Calculated properties

Ca₃Pd₇As₄ (C2/m) | r2SCAN | CIE 1976 lightness 73 | CIELAB a* (+ red, − green) -1 | CIE b* 3 | C* value in CIELAB color space 3